Simulation summary

Formula & Space group & Case & Functional & Remark & Result \\
\hline
orthorhombic ordered TaW$_{1.5}$Mo$_{0.5}$ & Cmm2 & (010) surface plane, slab thickness = 6.8 Å & optB88-vdW & - & calculated VBM–CBM gap 0.00 eV \\
orthorhombic Cl$_{4}$HfN$_{4}$Ti$_{3}$ & Cmm2 & - & PBE+D3(BJ) & doubtful & directionally averaged hole effective mass (harmonic mean) 0.357 m_0 \\